RPBE predicts that the (10-14) surface of ScZrBi2 (space group R-3m) has an adsorption energy of N by RPBE of -0.43 eV.